Formula & Symmetry & Case & Functional & Remark & Result & experiment \\
\hline
W3V (110) & Fm-3m & 8.8 Å thick film & PBEsol & doubtful & density of states N(E) averaged over approximately E_F ± 0.2 eV 0.710 states/eV per atom & - \\
WTaN & P4/nmm & - & r2SCAN & - & average volume per atom 12.4 Å^3/atom & - \\
InCsBr3 (10-10) & R-3 & 9.4 Å thick film & GAM & - & CBM depth below vacuum 4.01 eV & - \\
InMnTi2 (110) & P4/mmm & 6.4 Å thick film & MACE-MPA-0 (machine-learned potential) & - & specific surface energy 1.65 J/m2 & - \\
ZrNH (110) & F-43m & 3.5 Å thick film & HISS & - & VBM depth below vacuum 5.81 eV & - \\
Cu2LiSbSe4 & I-42m & Pb on the Sb site, site fraction 1/4 & PET-OMat-S (machine-learned potential) & - & substitutional energy -0.02 eV & - \\
Pb2SnNiSr & I4mm & - & r2SCAN & - & mass density 8.529 g/cm3; average nearest-neighbor distance ⟨d_NN⟩ 2.750 Å; lattice constant a 4.883 Å; c-axis length 11.10 Å; average nearest-neighbor distance for lead atoms 2.651 Å; average nearest-neighbor distance for tin atoms 2.463 Å & - \\
TaZr2C2N & P3m1 & - & SevenNet-0 (machine-learned potential) & - & Hill shear modulus 118.8 GPa; Young's modulus (Voigt–Reuss–Hill average) 309.9 GPa; elastic modulus C11 406.6 GPa; elastic modulus C12 174.3 GPa; elastic modulus C13 199.4 GPa; elastic modulus C33 409.6 GPa & - \\
CdHg2S3 & Imm2 & (100) surface, 10.4 Å film & MS-B86bl & - & VBM depth below vacuum 5.57 eV & - \\
TiV3Rh4 & I4/mmm & - & PBEsol & - & formation energy per atom -0.44 eV per atom & - \\
Ge4Si11C & Cm & neutral Si vacancy defect (site 7 of 11), simulation box of 32 atoms & LDA & - & density of states N(E) averaged over approximately E_F ± 0.4 eV 0.169 states/eV per atom & - \\
RhTi2C (11-20) & R-3m & 8.9 Å thick film & r2SCAN & - & average nearest-neighbor distance ⟨d_NN⟩ 2.193 Å; height difference between the highest and lowest nuclei in the film 7.512 Å; minimum interatomic distance 2.043 Å & - \\
GaZr3N & Cmcm & - & PBEsol & - & density of states N(E) averaged over approximately E_F ± 0.4 eV 0.604 states/eV per atom & - \\
PtSnHfSe6 & - & two-dimensional crystal & HSEsol & - & computed largest spacing between adjacent energy levels near the Fermi level 1.570 eV; computed gap between the highest occupied and lowest unoccupied levels 1.570 eV & - \\
RhRu7 & P-6m2 & - & r2SCAN & - & density of states N(E) averaged over approximately E_F ± 0.4 eV 0.850 states/eV per atom & - \\
SnAu6Pd & P-6m2 & neutral Pd antisite on the Au site (site 2 of 2), simulation box of 24 atoms & HSE12s & - & density of states N(E) averaged over approximately E_F ± 0.4 eV 0.265 states/eV per atom & - \\
NbTi2Ge2 (100) & P4/mbm & 6.8 Å thick film & HSE06 & - & workfunction 4.06 eV & - \\
Ti5NaSe8 & C2/m & neutral interstitial Se, 28-atom cell, μ_i = μ_i(pure element) & rev-vdW-DF2 & doubtful: it includes the strain energy of another functional's geometry & formation enthalpy 0.95 eV & - \\
Mo5Ta3 & P4/mmm & neutral Ta vacancy defect (site 2 of 2), simulation box of 32 atoms & r2SCAN & - & density of states N(E) averaged over approximately E_F ± 0.4 eV 0.680 states/eV per atom & - \\
hexagonal GaInO3 & - & W on the In site, site fraction 1/8 & r2SCAN+rVV10 & doubtful: the moment doesn't fit the electron count, so bands are partly filled on this k-mesh & computed largest spacing between adjacent energy levels near the Fermi level 2.246 eV; computed gap between the highest occupied and lowest unoccupied levels 0.000 eV & undoped GaInO3 (β-Ga2O3 type, C2/m): band gap 3.3 eV (approximate) \\
AlCoTi (001) & Cmcm & 4.0 Å thick film & HSE06 & doubtful: it includes the strain energy of another functional's geometry & specific surface energy 2.24 J/m2 & - \\
BaRbBr3 (100) & Pmmn & 9.8 Å thick film & vdW-DF3-opt2 & - & CBM depth below vacuum 2.60 eV & - \\
PtSnS2Te2 & Imm2 & - & r2SCAN & - & formation energy per atom -0.33 eV per atom & - \\
Ni2PtCo2 & I4/mmm & - & PBEsol+DMFT & - & largest persistent d-electron local moment in the paramagnet 1.187 Bohr magnetons; maximum instantaneous local moment of a d shell 1.750 Bohr magnetons; m*/m_band 2.868 & - \\
TaIr2 & I41/amd & - & PET-OMat-S (machine-learned potential) & - & lowest q = 0 optical phonon frequency ν_opt (minus sign if imaginary) 47.64 cm-1 & - \\
Fe5Co3B8 & Pm & neutral Fe vacancy (site 3 of 5), 32-atom cell, from the pure elements & r2SCAN & - & formation enthalpy 1.49 eV & - \\
Al2NP & P-4m2 & neutral Cu interstitial, 32-atom cell, from the pure elements & rev-vdW-DF2 & doubtful: it includes the strain energy of another functional's geometry & formation enthalpy 1.59 eV & - \\
gamma-CuTi-type AgTi & - & Y on the Ti site, site fraction 1/16 & LDA & doubtful: it includes the strain energy of another functional's geometry & substitutional energy 0.89 eV & - \\
IrCa4O6 & R-3c & F on the O site, site fraction 1/24 & HSE06 & - & computed largest spacing between adjacent energy levels near the Fermi level 2.628 eV; computed gap between the highest occupied and lowest unoccupied levels 0.548 eV; total spin moment m_s of the cell 3 Bohr magnetons; maximum site-projected spin moment 0.573 Bohr magnetons & - \\
Sr2TiRuO6 & Fm-3m & K substituting for Sr, 1 in 8 & r2SCAN+rVV10 & - & density of states N(E) averaged over approximately E_F ± 0.4 eV 0.184 states/eV per atom; electron spin polarization in an energy window around E_F -96.74 %; total spin moment m_s of the cell 9 Bohr magnetons; maximum site-projected spin moment 1.367 Bohr magnetons & - \\
YRu2CP & C2/c & Ca substituting for Y, 1 in 6 & r2SCAN+SOC & - & density of states N(E) averaged over approximately E_F ± 0.4 eV 0.370 states/eV per atom & - \\
NbZrNO3 & P2_1 & neutral N vacancy defect, 24-atom cell, μ_i = μ_i(pure element) & r2SCAN+D3(BJ) & doubtful: it includes the strain energy of another functional's geometry & formation enthalpy 3.29 eV & - \\